Simulation summary

| formula | symmetry | method | calculated band gap [eV] |
|---|---|---|---|
| RuNi₃Cu₄ | P-4m2 | HSE06 hybrid DFT | 0.0 |